With r²SCAN ΔSCF, we obtain for the magnesium–vacancy complex (MgTi–VO) in rutile titanium dioxide (charge 0, atom: Ti with 5 O at 1.77 to 1.93 Å, 2.3 Å from the defect) (remark: such values missed their lab check, which had only other elements) a ΔBE(Ti 2p) vs. defect-free bulk of -0.31 eV, a Ti 2p initial-state CLS vs. defect-free bulk of -0.47 eV and a ΔEB(Ti 2p) due to final-state effects (vs. the pristine host) of 0.16 eV.
With r²SCAN ΔSCF, we obtain for a Ti atom (bonded to 5 N at 1.99 to 2.17 Å and 1 Cl at 2.69 Å; bonded to the added Cl; in the electrode's outer plane against the amorphous HfO2) at Cl on O's site (2.4 Å into the amorphous HfO2 from the electrode's outer plane) in a stack of a-HfO2/a-SiO2 between TiN(001) electrodes with 1.7 extra O atoms per nm² (remark: atoms' shifts narrowly missed their lab check; one small model of the interface; the stack has a lower, rebuilt form; includes a wider rearrangement of the stack) a ΔEB(Ti 2p) relative to the same atom in the defect-free system of -0.33 eV.
Calculations on the nitrogen–titanium complex (NO–TiHf) in monoclinic hafnium oxide (charge -1, on the O site with 4 Hf at 2.14 to 2.25 Å, atom: Ti with 1 N at 1.94 Å and 6 O at 1.96 to 2.35 Å, part of the defect) with HSE06 ΔSCF on r²SCAN geometries (remark: such values missed their lab check, which had only other elements) yield a Ti 2p XPS chemical shift vs. Ti on the Hf site (q = 0) of -1.05 eV.
Calculations on Ga on Al's site next to Ti on Al's site in wurtzite AlN (space group P63mc) (charge +1, atom: Ti with 4 N at 1.92 Å, part of the defect) with HSE06 ΔSCF on r²SCAN geometries (remark: such values missed their lab check, which had only other elements) yield a Ti 2p XPS chemical shift vs. Ti on the Al site (q = +1) of -0.04 eV.
With HSE06 ΔSCF on r²SCAN geometries, we obtain for the carbon–titanium complex (CSi–TiSi) in β-silicon nitride (space group P63/m) (charge 0, atom: Ti with 4 N at 1.88 to 1.92 Å, part of the defect) (remark: such values missed their lab check, which had only other elements) a Ti 2p XPS chemical shift vs. Ti on the Si site (q = 0) of 0.00 eV.
Calculations on substitutional rhodium on the titanium site (RhTi) in tetragonal strontium titanate (charge -1, atom: Ti with 6 O at 1.89 to 1.98 Å, 3.9 Å from the defect) with PBEsol ΔSCF on r²SCAN geometries (remark: such values missed their lab check, which had only other elements) yield a ΔBE(Ti 2p) vs. defect-free bulk of -0.28 eV.
Calculations on a Ti atom (bonded to 1 C at 2.13 Å, 4 Al at 2.68 to 3.00 Å and 1 Hf at 3.19 Å; 2.9 Å from the defect's centre; in the electrode's outer plane) at F on O's site (2.7 Å into the monoclinic HfO2(001) from the electrode's outer plane) in a stack of monoclinic HfO2(001) between Ti3AlC(001) electrodes with PBEsol ΔSCF on r²SCAN geometries (remark: atoms' shifts narrowly missed their lab check; one small model of the interface; atoms move off their sites; the stack's own moments are left out) yield a ΔEB(Ti 2p) relative to the same atom in the defect-free system of -0.27 eV, an initial-state term of ΔEB(Ti 2p) relative to the same atom in the defect-free model of -0.23 eV and a final-state component of the Ti 2p CLS vs. the same atom in the defect-free cell of -0.04 eV.
Calculations on a Ti atom (bonded to 3 O at 2.04 to 2.20 Å and 3 N at 2.07 to 2.14 Å; bonded to the added O; in the electrode's outer plane that the polarization points away from) at interstitial O (1.5 Å into the orthorhombic Hf0.5Zr0.5O2 from the electrode's outer plane that the polarization points away from) in a stack of TiN(111)/orthorhombic Hf0.5Zr0.5O2/TiN(111) stack with 5.6 additional O atoms per nm² with LAK ΔSCF on r²SCAN geometries (remark: atoms' shifts narrowly missed their lab check; one small model of the interface; the oxide has a head-to-head domain wall; includes a wider rearrangement of the stack; atoms move off their sites) yield a ΔEB(Ti 2p) relative to the same atom in the defect-free system of 0.08 eV.